{"compound": "OH-terminated amorphous SiO2 (4.1 OH nm⁻²)", "system": "C atom (in C2H7O3Si; bonded to 3 H and O; one of 2 alike) of the adsorbed product of the step O-Si(OMe)3* + H2O → O-Si(OH)(OMe)2* + MeOH (earlier: Si(OMe)4 binds at O-H and loses OMe as MeOH), coverage = 0.69/nm2", "method": "r²SCAN+rVV10", "remark": "one small patch, and a learned potential made the glass; the surface is metastable, as it has a lower form; the product may have lower forms", "bond length C-H [Å]": 1.09, "bond length C-O [Å]": 1.42, "height above the adsorbate-free surface's top heavy atom [Å]": 2.7}
{"compound": "amorphous Ga-Zn oxide (Ga:Zn = 1:5)", "system": "Ga atom (bonded to 4 O; 3.95 Å from the defect) at an O vacancy holding one H (charge +1; as H on metal; the missing O was bonded to 1 Ga and 3 Zn; nearest metals Zn at 1.7 Å, Zn at 2.1 Å, Zn at 2.2 Å, Ga at 3.0 Å and Zn at 3.4 Å)", "method": "HSE06 on r²SCAN geometries", "remark": "such values missed their lab check; a learned potential made the glass", "quadrupole coupling C_Q of ⁷¹Ga [MHz]": -18.7}
{"compound": "Nb grain-boundary diffusion in the (10-12)[1-210] symmetric tilt GB of HCP Ru", "method": "DFT (r2SCAN)", "remark": "this method missed its lab check", "segregation energy from its most stable site in bulk Ru (negative if bound) [eV]": -0.59}
{"compound": "a parallel bilayer of H-WTe2 on GaS sliding from AbbA BcB to AbbA CaC stacking", "system": "sites lettered from the bottom, anions in capitals, strained to a common lattice", "method": "HSE06-D3(BJ) on r²SCAN+rVV10 geometries", "remark": "not checked against measurements", "change in the electrostatic potential step (vacuum above minus below) [mV]": 46.0, "switchable 2D polarization (half the magnitude of the change in the vertical dipole per area) [pC/m]": 0.204}
{"compound": "glassy Y2Si2O7", "system": "one H2 molecule, at rest in the deepest energy well of a single cell, centered 2.57 Å from the closest atom of the undisturbed matrix, with a closest contact of 2.24 Å between H and O", "method": "r²SCAN+rVV10", "remark": "a learned potential made the glass", "harmonic wavenumber of the guest with the glass held still (highest mode) [cm-1]": 4230, "harmonic wavenumber of the guest with the glass held still (2nd highest mode) [cm-1]": 650, "harmonic wavenumber of the guest with the glass held still (3rd highest mode) [cm-1]": 510, "harmonic wavenumber of the guest with the glass held still (4th highest mode) [cm-1]": 380, "harmonic wavenumber of the guest with the glass held still (5th highest mode) [cm-1]": 350, "harmonic wavenumber of the guest with the glass held still (6th highest mode) [cm-1]": 290}
{"compound": "Zn7MgSe8", "space_group": "F-43m", "system": "cobalt substitutional on magnesium, ordered phase of the alloy", "method": "DFT (r2SCAN)", "distance from the Co atom to its nearest neighbour, Se (charge +1) [Å]": 2.39, "displacement of the Co atom from the lattice site (charge +1) [Å]": 0.01, "distance from the Co atom to its nearest neighbour, Se (charge 0) [Å]": 2.42, "displacement of the Co atom from the lattice site (charge 0) [Å]": 0.01, "distance from the Co atom to its nearest neighbour, Se (charge -1) [Å]": 2.39, "displacement of the Co atom from the lattice site (charge -1) [Å]": 0.13}
{"compound": "bare θ-TaN(0001), ending in Ta", "system": "surface Ta atom (bonded to H and 3 N, and to O and C of the adsorbate; level with the adsorbate-free surface's top heavy atom) beside reacted acetic acid (split into C2H3O (on Ta), O (on Ta) and H (on Ta)), coverage 1.12 per nm²", "method": "RPBE ΔSCF on r²SCAN+rVV10 geometries", "remark": "its lab check passed, but had no case like this; the surface is metastable, as it has a lower form; its calibration, in a metal, may not carry over; other products may be lower", "core-level Ta 4f7/2 binding energy (from the Fermi level, calibrated to one measured line) [eV]": 22.99}
{"compound": "amorphous InZnO_x (In/Zn = 2/1)", "system": "H on metal at an O vacancy holding two H (charge 0)", "method": "LAK on r²SCAN geometries", "remark": "such values missed their lab check, which had only other elements; a learned potential made the glass; some sites aren't minima in HSE06; some sites include a lasting rearrangement of the glass", "size of the quadrupole coupling C_Q of ²H (mean over 16 sites) [MHz]": 0.058, "size of the quadrupole coupling C_Q of ²H (lowest of 16 sites) [MHz]": 0.036, "size of the quadrupole coupling C_Q of ²H (highest of 16 sites) [MHz]": 0.078, "scatter (1σ) of the size of the quadrupole coupling C_Q of ²H (over 16 sites) [MHz]": 0.011, "size of the quadrupole coupling C_Q of ²H (mean over the 10 sites where it's bonded to 2 In) [MHz]": 0.055, "size of the quadrupole coupling C_Q of ²H (mean over the 3 sites where it's bonded to 1 In and 1 Zn) [MHz]": 0.066}
{"compound": "gaseous Si(allyl)Me3", "system": "name: (allyl)trimethylsilane", "method": "binary-encounter-Bethe (BEB) theory on G0W0 levels//ωB97X-D3(BJ)", "remark": "not checked against measurements", "total electron-impact ionization cross section at 10 eV [Å²]": 0.145, "total electron-impact ionization cross section at 12 eV [Å²]": 0.805, "total electron-impact ionization cross section at 15 eV [Å²]": 2.95, "total electron-impact ionization cross section at 20 eV [Å²]": 8.04, "total electron-impact ionization cross section at 30 eV [Å²]": 15.2, "total electron-impact ionization cross section at 50 eV [Å²]": 20.6}
{"compound": "reaction Zr(MeCp)(CH3)* → Zr(MeCp)* + CH3* on Al-terminated D023-ZrAl3(110)", "method": "RPBE//rev-vdW-DF2", "remark": "this method puts whole depositions too far uphill", "reaction energy (each species adsorbed separately) [eV]": -0.32}
{"compound": "4H-SiC(0001) with a single hydrogen atom chemisorbed on each first-layer Si atom", "system": "etch step (*C)3Si• + CH3F(g) → (*C)3SiF + CH3(g) (the dangling bond taking F from CH3F), computational cell spanning 0.98 nm² in the surface plane", "method": "r²SCAN+rVV10", "remark": "this method missed its lab check on barriers; a barrierless path may exist; on the hexagonally stacked one of this polytype's two terraces; semilocal DFT tends to lower or remove radicals' barriers", "activation barrier (from the adsorbed state) [eV]": 0.57, "transition-state energy (relative to the separated reactants) [eV]": 0.44, "reverse barrier (from the adsorbed products) [eV]": 2.41}
{"compound": "amorphous indium gallium zinc oxide with an atomic ratio of In:Ga:Zn = 1:3:6", "system": "Zn atom (bonded to 3 O; to 4 O without the defect; 1.80 Å from the defect) at an O vacancy (charge 0; the missing O was bonded to 4 Zn; nearest metals Zn at 1.6 Å, Zn at 1.8 Å, Zn at 1.9 Å, Zn at 2.6 Å and Ga at 3.5 Å)", "method": "LAK on r²SCAN geometries", "remark": "such values missed their lab check; a learned potential made the glass", "quadrupole coupling C_Q of ⁶⁷Zn [MHz]": 17.5}
{"compound": "bare rutile GeO2(110)", "system": "ordered monolayer of the phosphonic acid C12H27O3P (R-PO(OH)2 → RPO3H* + H*, R = dodecyl, H* on a surface anion), molecules packed at 3.74 per nm², 2 to a cell", "method": "rev-vdW-DF2", "remark": "sensitive to the slab's thickness", "number of gauche bonds in the tails [per cell]": 0, "mean number of bonds to the surface [per molecule]": 1.5, "mean bond length from the molecule's O to the surface's Ge [Å]": 1.98}
{"compound": "wurtzite gallium nitride", "system": "complex formed by the fluorine interstitial and a phosphorus substitutional on nitrogen, net spin moment: 0 μB for charge +1, 1 μB for charge 0", "method": "hybrid DFT (HSE06)", "remark": "one charge is never the lowest (negative U)", "transition level above valence band (+1/0) [eV]": 1.78, "transition level below conduction band (+1/0) [eV]": 1.43}
{"compound": "cyclo[CH2CH2CH2CH2CH2](ads) → cyclo[CH2CH2CH2CH2CH](ads) + H(ads) on Si/Ti-terminated TiSi2(131) (C54 structure, axes a < b < c)", "method": "r²SCAN+rVV10//rev-vdW-DF2", "remark": "the same calculation in rev-vdW-DF2 missed its lab check", "activation barrier from the adsorbed reactant [eV]": 0.78, "energy of the transition state relative to the gas-phase reactant [eV]": -0.07}
{"compound": "clean GaSb(110) surface", "system": "reaction Al(CH3)3(g) → Al(CH3)2* + CH3* (dissociative adsorption; Al(CH3)2 goes to the Sb atom and CH3 to the Ga atom) at two bonded surface atoms (bare Ga and bare Sb), cell cross-section 1.58 nm² parallel to the surface", "method": "ωB97M-V//r²SCAN+rVV10", "remark": "not checked against measurements", "adsorption energy before reaction (negative if bound) [eV]": -0.86, "reaction energy (from the separated reactants to the product) [eV]": -1.20}
{"compound": "vacuum-separated Hf0.5Zr0.5O2 (001) slab containing 6 cation planes and constructed from the non-centrosymmetric orthorhombic structure (space group Pca2_1)", "system": "P along c, Hf/Zr alternating planes, 1×2, +P face capped with 2 OH⁻ and −P face with 2 H⁺, 2×Ga_Hf and 1×V_O per 53 Å² cell, dopants in the centre layers", "method": "r²SCAN+rVV10", "remark": "not checked against measurements; the doped film is only metastable; includes a lasting rearrangement of the host; includes a rearrangement of a face", "solution energy (taking up β-Ga2O3 and giving off monoclinic HfO2) [eV per Ga]": 0.777}
{"compound": "β-gallium(III) oxide", "system": "complex formed by a fluorine substitutional on oxygen and a beryllium substitutional on gallium, charge 0, at a 4-fold site of Ga and a 3-fold site of O, Cs symmetry, atom: the defect's F, with 2 Ga and 1 Be as neighbours", "method": "DFT (r2SCAN)", "single-atom (Einstein) wavenumber (stiffest axis, with all other atoms held) [cm-1]": 336, "single-atom (Einstein) wavenumber (middle axis, with all other atoms held) [cm-1]": 321, "single-atom (Einstein) wavenumber (softest axis, with all other atoms held) [cm-1]": 233}
{"compound": "C-site vacancy in the interface region of SiO2 on a 4H-SiC(1-100) substrate", "system": "4H-SiC side of interface 2, depth 2.1 Å, site with 4 Si neighbors", "method": "hybrid DFT (HSE06)", "remark": "one site in one model", "net spin moment (charge state -1) [μB]": 1, "shortest distance across the vacancy, Si-Si (charge state -1) [Å]": 2.39, "largest Hirshfeld spin of one atom, on Si (charge state -1) [μB]": 0.25}
{"compound": "glassy Zn2SiO4", "system": "reaction Si-O + NH3 → Si-NH2 + H-O of one molecule with one Si-O bond, in the product, for one typical 1.61 Å Si–O bond, with the attacked Si bonded to 4 O and the leaving O to 1 Si and 2 Zn at 108° and 143° to the bond", "method": "r²SCAN+rVV10", "remark": "a learned potential made the glass; other bonds change too; the attacked bond doesn't fully break", "distance from the attacked Si to the leaving O [Å]": 1.86, "distance from the attacked Si to the molecule's N [Å]": 1.86, "distance from the molecule's N to the transferred H [Å]": 2.18, "distance from the leaving O to the transferred H [Å]": 0.98}
{"compound": "layered Ruddlesden-Popper perovskite Sr4Zr3O10", "system": "(001) epilayer, in-plane strain +2%, space group P21/c, Ruddlesden-Popper prototype axes a ≤ b, monodomain, strain clamped, T = 0 K", "method": "DFT (LDA)", "remark": "not checked against measurements; the Ruddlesden-Popper cell can't hold tilts that may lower it", "mean static permittivity": 32.9, "static permittivity normal to the film": 19.1, "static permittivity along a": 39.8, "static permittivity along b": 39.8, "static permittivity along c": 19.1}
{"compound": "hexagonal (wurtzite) ZnO(0001), hydroxylated with 5.6 bridging OH per nm²", "system": "reaction O-H* + SiCl4 → O-SiCl3* + HCl (first ligand exchange), calculated in a cell of 1.08 square nanometers", "method": "r²SCAN+rVV10", "remark": "not checked against measurements; the polar slab has an unscreened field", "adsorption energy before reaction (negative if bound) [eV]": -1.85, "reaction energy (from the separated reactants to the separated products, at the best site found) [eV]": -1.28}
{"compound": "Pca2₁ ZrO2 with Sr on 6.25% and Ta on 12.5% of the cation sites", "system": "fully relaxed Zr26Ta4Sr2O64 supercell, one special quasi-random structure", "method": "HSE06 on r²SCAN+rVV10 geometries", "remark": "not checked against measurements", "calculated band gap (counting any defect levels) [eV]": 5.1}
{"compound": "amorphous Ga-Zn oxide (Ga:Zn = 2:1)", "system": "Zn atom (bonded to 4 O; 2.62 Å from the defect) at interstitial H (charge +1; as a hydroxyl; nearest metals Ga at 2.4 Å, Zn at 2.5 Å, Zn at 2.6 Å, Ga at 2.8 Å and Ga at 3.1 Å)", "method": "DFT (r2SCAN)", "remark": "such values missed their lab check; a learned potential made the glass", "quadrupole coupling C_Q of ⁶⁷Zn [MHz]": 20.8, "field-gradient asymmetry η": 0.73}